Simulation summary

AlH(N(CH3)2)2(ads) on NiAl(110) with Al/Ni surface termination | detailed balance with unit sticking on optB88-vdW//rev-vdW-DF2 (remark: the same calculation in rev-vdW-DF2 missed its lab check on binding energies) | log10 of the desorption rate constant in s⁻¹ at 200 °C -7.8 | log10 of the desorption rate constant in s⁻¹ at 300 °C -3.1 | log10 of the desorption rate constant in s⁻¹ at 400 °C 0.2
SiI3OH adsorbed on Si-terminated Mo3Si(110) | detailed balance with unit sticking on RPBE//rev-vdW-DF2 (remark: the same calculation in rev-vdW-DF2 missed its lab check on binding energies) | log10 of the desorption rate constant in s⁻¹ at 200 °C 10.9 | log10 of the desorption rate constant in s⁻¹ at 300 °C 12.1 | log10 of the desorption rate constant in s⁻¹ at 400 °C 12.9
SiCl3N(CH3)2 on Si-terminated tetragonal WSi2(112) | detailed balance with unit sticking on rev-vdW-DF2 (remark: this method missed its lab check on binding energies) | log10 of the desorption rate constant in s⁻¹ at 200 °C 9.0 | log10 of the desorption rate constant in s⁻¹ at 300 °C 10.6 | log10 of the desorption rate constant in s⁻¹ at 400 °C 11.7
Ru(10-11) with adsorbed CO2 | detailed balance with unit sticking on rev-vdW-DF2 (remark: this method missed its lab check on binding energies) | log10 of the desorption rate constant in s⁻¹ at 200 °C 7.4 | log10 of the desorption rate constant in s⁻¹ at 300 °C 9.0 | log10 of the desorption rate constant in s⁻¹ at 400 °C 10.1
W(110) with adsorbed BH2Br | detailed balance with unit sticking on optB88-vdW//rev-vdW-DF2 (remark: the same calculation in rev-vdW-DF2 missed its lab check on binding energies) | log10 of the desorption rate constant in s⁻¹ at 200 °C -13.3 | log10 of the desorption rate constant in s⁻¹ at 300 °C -8.0 | log10 of the desorption rate constant in s⁻¹ at 400 °C -4.3
SiI4 adsorbed on Mo/Si-terminated tetragonal MoSi2(110) | detailed balance with unit sticking on RPBE//rev-vdW-DF2 (remark: the same calculation in rev-vdW-DF2 missed its lab check on binding energies) | log10 of the desorption rate constant in s⁻¹ at 200 °C 2.0 | log10 of the desorption rate constant in s⁻¹ at 300 °C 4.5 | log10 of the desorption rate constant in s⁻¹ at 400 °C 6.3
Rh(211) with adsorbed Al(CH3)3 | detailed balance with unit sticking on rev-vdW-DF2 (remark: this method missed its lab check on binding energies; some starts fell apart, so it may be short-lived) | log10 of the desorption rate constant in s⁻¹ at 200 °C -5.9 | log10 of the desorption rate constant in s⁻¹ at 300 °C -1.7 | log10 of the desorption rate constant in s⁻¹ at 400 °C 1.3
SiCl2 adsorbed on Si-terminated ZrSi2(021) (axes c < a < b) | detailed balance with unit sticking on r2SCAN+rVV10//rev-vdW-DF2 (remark: the same calculation in rev-vdW-DF2 missed its lab check on binding energies) | log10 of the desorption rate constant in s⁻¹ at 200 °C -11.3 | log10 of the desorption rate constant in s⁻¹ at 300 °C -6.4 | log10 of the desorption rate constant in s⁻¹ at 400 °C -3.0
SiH2F2 adsorbed on Si-terminated NbSi2(10-12) | detailed balance with unit sticking on optB88-vdW//rev-vdW-DF2 (remark: the same calculation in rev-vdW-DF2 missed its lab check on binding energies; some starts fell apart, so it may be short-lived) | log10 of the desorption rate constant in s⁻¹ at 200 °C 9.7 | log10 of the desorption rate constant in s⁻¹ at 300 °C 11.0 | log10 of the desorption rate constant in s⁻¹ at 400 °C 11.8
HBr/TiSi2(021) adsorption system (C49 phase, Si outermost layer, axes ordered a < c < b) | detailed balance with unit sticking on r2SCAN+rVV10//rev-vdW-DF2 (remark: the same calculation in rev-vdW-DF2 missed its lab check on binding energies; some starts fell apart, so it may be short-lived) | log10 of the desorption rate constant in s⁻¹ at 200 °C 11.9 | log10 of the desorption rate constant in s⁻¹ at 300 °C 12.3 | log10 of the desorption rate constant in s⁻¹ at 400 °C 12.6
BH2F adsorbed on Mo(321) | detailed balance with unit sticking on rev-vdW-DF2 (remark: this method missed its lab check on binding energies) | log10 of the desorption rate constant in s⁻¹ at 200 °C -4.3 | log10 of the desorption rate constant in s⁻¹ at 300 °C -0.7 | log10 of the desorption rate constant in s⁻¹ at 400 °C 1.8
CH3CH2NHCH3 adsorbed on Ni-terminated δ-Ni2Si(100) (axes b < a < c) | detailed balance with unit sticking on rev-vdW-DF2 (remark: this method missed its lab check on binding energies) | log10 of the desorption rate constant in s⁻¹ at 200 °C 1.5 | log10 of the desorption rate constant in s⁻¹ at 300 °C 4.2 | log10 of the desorption rate constant in s⁻¹ at 400 °C 6.1
PF3 adsorbed on Al/Rh-terminated RhAl(110) | detailed balance with unit sticking on optB88-vdW//rev-vdW-DF2 (remark: the same calculation in rev-vdW-DF2 missed its lab check on binding energies) | log10 of the desorption rate constant in s⁻¹ at 200 °C -0.6 | log10 of the desorption rate constant in s⁻¹ at 300 °C 2.3 | log10 of the desorption rate constant in s⁻¹ at 400 °C 4.4
SiClI3 adsorption on Ru/Si-terminated CsCl-type RuSi(110) | detailed balance with unit sticking on optB88-vdW//rev-vdW-DF2 (remark: the same calculation in rev-vdW-DF2 missed its lab check on binding energies; some starts fell apart, so it may be short-lived) | log10 of the desorption rate constant in s⁻¹ at 200 °C 4.7 | log10 of the desorption rate constant in s⁻¹ at 300 °C 6.8 | log10 of the desorption rate constant in s⁻¹ at 400 °C 8.3
NiF2/NiSi(010) (Ni/Si-terminated, axis convention b < a < c) | detailed balance with unit sticking on RPBE//rev-vdW-DF2 (remark: the same calculation in rev-vdW-DF2 missed its lab check on binding energies; some starts fell apart, so it may be short-lived) | log10 of the desorption rate constant in s⁻¹ at 200 °C -7.3 | log10 of the desorption rate constant in s⁻¹ at 300 °C -3.1 | log10 of the desorption rate constant in s⁻¹ at 400 °C -0.2
IrCp(CO)2 adsorbed on Al/Ir-terminated IrAl(110) | detailed balance with unit sticking on r2SCAN+rVV10//rev-vdW-DF2 (remark: the same calculation in rev-vdW-DF2 missed its lab check on binding energies) | log10 of the desorption rate constant in s⁻¹ at 200 °C -15.7 | log10 of the desorption rate constant in s⁻¹ at 300 °C -9.7 | log10 of the desorption rate constant in s⁻¹ at 400 °C -5.5
NHNH/HfN(100) with mixed Hf/N termination | detailed balance with unit sticking on optB88-vdW//rev-vdW-DF2 (remark: the same calculation in rev-vdW-DF2 missed its lab check on binding energies; the program warned about an electronic state) | log10 of the desorption rate constant in s⁻¹ at 200 °C -16.7 | log10 of the desorption rate constant in s⁻¹ at 300 °C -10.9 | log10 of the desorption rate constant in s⁻¹ at 400 °C -6.8
Al(CH3)Br2 adsorbed on Al/Sc-terminated Al3Sc(111) | detailed balance with unit sticking on RPBE//rev-vdW-DF2 (remark: the same calculation in rev-vdW-DF2 missed its lab check on binding energies; some starts fell apart, so it may be short-lived) | log10 of the desorption rate constant in s⁻¹ at 200 °C 7.6 | log10 of the desorption rate constant in s⁻¹ at 300 °C 9.2 | log10 of the desorption rate constant in s⁻¹ at 400 °C 10.3
CH4 adsorbed on Al-terminated γ-TiAl(110) | detailed balance with unit sticking on rev-vdW-DF2 (remark: this method missed its lab check on binding energies) | log10 of the desorption rate constant in s⁻¹ at 200 °C 11.6 | log10 of the desorption rate constant in s⁻¹ at 300 °C 11.6 | log10 of the desorption rate constant in s⁻¹ at 400 °C 11.5
Ni(111) with adsorbed O2 | detailed balance with unit sticking on optB88-vdW//rev-vdW-DF2 (remark: the same calculation in rev-vdW-DF2 missed its lab check on binding energies) | log10 of the desorption rate constant in s⁻¹ at 200 °C -1.4 | log10 of the desorption rate constant in s⁻¹ at 300 °C 1.7 | log10 of the desorption rate constant in s⁻¹ at 400 °C 3.8
HCHO adsorbed on Si-terminated PtSi(011) (axes b < a < c) | detailed balance with unit sticking on RPBE//rev-vdW-DF2 (remark: the same calculation in rev-vdW-DF2 missed its lab check on binding energies) | log10 of the desorption rate constant in s⁻¹ at 200 °C 2.2 | log10 of the desorption rate constant in s⁻¹ at 300 °C 4.8 | log10 of the desorption rate constant in s⁻¹ at 400 °C 6.6
Al(N(CH3)2)2F adsorbed on Al-terminated Al3Ta(110) | detailed balance with unit sticking on rev-vdW-DF2 (remark: this method missed its lab check on binding energies) | log10 of the desorption rate constant in s⁻¹ at 200 °C -12.3 | log10 of the desorption rate constant in s⁻¹ at 300 °C -6.7 | log10 of the desorption rate constant in s⁻¹ at 400 °C -2.8
CH2CCHCCH on Al-terminated θ-CuAl2(001) | detailed balance with unit sticking on optB88-vdW//rev-vdW-DF2 (remark: the same calculation in rev-vdW-DF2 missed its lab check on binding energies) | log10 of the desorption rate constant in s⁻¹ at 200 °C -16.7 | log10 of the desorption rate constant in s⁻¹ at 300 °C -10.2 | log10 of the desorption rate constant in s⁻¹ at 400 °C -5.7
Si(CH3)3(N(C(CH3)(NCH3))(CH3))(ads) on cobalt (0001) | detailed balance with unit sticking on rev-vdW-DF2 (remark: this method missed its lab check on binding energies) | log10 of the desorption rate constant in s⁻¹ at 200 °C 6.7 | log10 of the desorption rate constant in s⁻¹ at 300 °C 9.2 | log10 of the desorption rate constant in s⁻¹ at 400 °C 11.0
SiO/CoSi(100) with mixed Co/Si termination | detailed balance with unit sticking on optB88-vdW//rev-vdW-DF2 (remark: the same calculation in rev-vdW-DF2 missed its lab check on binding energies) | log10 of the desorption rate constant in s⁻¹ at 200 °C -8.4 | log10 of the desorption rate constant in s⁻¹ at 300 °C -4.1 | log10 of the desorption rate constant in s⁻¹ at 400 °C -1.1
SiO on the Si-terminated (111) surface of CoSi2 | detailed balance with unit sticking on optB88-vdW//rev-vdW-DF2 (remark: the same calculation in rev-vdW-DF2 missed its lab check on binding energies) | log10 of the desorption rate constant in s⁻¹ at 200 °C -7.8 | log10 of the desorption rate constant in s⁻¹ at 300 °C -3.6 | log10 of the desorption rate constant in s⁻¹ at 400 °C -0.6
Ir(EtCp)(chd) adsorbed on Ir(111), chd: 1,3-cyclohexadiene | detailed balance with unit sticking on rev-vdW-DF2 (remark: this method missed its lab check on binding energies) | log10 of the desorption rate constant in s⁻¹ at 200 °C 5.0 | log10 of the desorption rate constant in s⁻¹ at 300 °C 7.3 | log10 of the desorption rate constant in s⁻¹ at 400 °C 9.0
Si(CH3)3(OC(CH3)(CHC(CH3)(O)))* on Cu(111) | detailed balance with unit sticking on r2SCAN+rVV10//rev-vdW-DF2 (remark: the same calculation in rev-vdW-DF2 missed its lab check on binding energies) | log10 of the desorption rate constant in s⁻¹ at 200 °C 4.9 | log10 of the desorption rate constant in s⁻¹ at 300 °C 7.2 | log10 of the desorption rate constant in s⁻¹ at 400 °C 8.9
CH2NH on Si-terminated RhSi(011) (MnP prototype, axes b < a < c) | detailed balance with unit sticking on rev-vdW-DF2 (remark: this method missed its lab check on binding energies) | log10 of the desorption rate constant in s⁻¹ at 200 °C 2.8 | log10 of the desorption rate constant in s⁻¹ at 300 °C 5.4 | log10 of the desorption rate constant in s⁻¹ at 400 °C 7.2
CH3Cl on the Si-terminated (110) surface of Mo5Si3 | detailed balance with unit sticking on rev-vdW-DF2 (remark: this method missed its lab check on binding energies) | log10 of the desorption rate constant in s⁻¹ at 200 °C 11.6 | log10 of the desorption rate constant in s⁻¹ at 300 °C 12.2 | log10 of the desorption rate constant in s⁻¹ at 400 °C 12.6
CH3NH2 adsorbate on the mixed molybdenum/nitrogen termination of beta-Mo2N(001) | detailed balance with unit sticking on rev-vdW-DF2 (remark: this method missed its lab check on binding energies) | log10 of the desorption rate constant in s⁻¹ at 200 °C 2.0 | log10 of the desorption rate constant in s⁻¹ at 300 °C 4.5 | log10 of the desorption rate constant in s⁻¹ at 400 °C 6.3